Computed values

At the MS2 level, K2FeRuS6 (R3m) (remark: doubtful: it includes the strain energy of another functional's geometry) shows a mixing enthalpy with respect to R-3m KRuS3 and R-3m KFeS3 of -1.988 meV atom⁻¹.